Calculated properties

amorphous SiO2 (4.1 F nm⁻²), etch step (*O)3SiF + H(g) → (*O)2SiHF + *O• (H• breaking the Si-O back bond, from the Si side), initial bond lengths at one Si site: Si–F 1.56 Å, Si–O 1.61, 1.62, 1.63 Å, cell area 1.45 nm²; rev-vdW-DF2//r²SCAN+rVV10 (remark: r2SCAN+rVV10 missed its lab check on barriers; one patch of a glass that a learned potential made; one site of one small amorphous model; semilocal DFT tends to lower or remove radicals' barriers; the surface is metastable, as it has a lower form); barrier height measured from the adsorbed state: 1.93 eV; TS energy relative to separated reactants: 1.85 eV; reverse activation barrier, E_a,rev: 1.03 eV; max_(i<j) (E_j − E_i) along the reaction path: 1.93 eV